Ti5TaOs4 [P4/mmm]
functional: r²SCAN
electric field gradient V$_{zz}$ at Ta: 6.47 ×10²¹ V/m²
η$_{Q}$(Ta): 0.00
magnitude of the Ta quadrupole coupling constant: 496 MHz
highest Ta NQR frequency: 106 MHz

BaYMn$_{2}$S$_{5}$ [P4/mmm]
functional: r²SCAN
electric field gradient V$_{zz}$ at Ba: 7.20 ×10²¹ V/m²
η$_{Q}$(Ba): 0.00
magnitude of the Ba quadrupole coupling constant: 41.1 MHz
highest Ba NQR frequency: 20.5 MHz
electric field gradient V$_{zz}$ at Y: -0.42 ×10²¹ V/m²
η$_{Q}$(Y): 0.00

chalcopyrite TlCuS$_{2}$ [I$\bar{4}$2d]
functional: r²SCAN
electric field gradient V$_{zz}$ at Tl: 3.33 ×10²¹ V/m²
η$_{Q}$(Tl): 0.00
electric field gradient V$_{zz}$ at Cu: 0.11 ×10²¹ V/m²
η$_{Q}$(Cu): 0.00
magnitude of the Cu quadrupole coupling constant: 0.609 MHz
highest Cu NQR frequency: 0.304 MHz

Ta$_{4}$Sb [I4/m]
functional: r²SCAN
electric field gradient V$_{zz}$ at Ta: -20.7 ×10²¹ V/m²
η$_{Q}$(Ta): 0.91
magnitude of the Ta quadrupole coupling constant: 1587 MHz
highest Ta NQR frequency: 310 MHz
electric field gradient V$_{zz}$ at Sb: -5.25 ×10²¹ V/m²
η$_{Q}$(Sb): 0.00